## Al7GaTe12 (Pm, no. 6)
r²SCAN+rVV10 results
density: 4.67 g/cm³
energy above competing phases: 9 meV/atom
cohesive energy: 3.46 eV/atom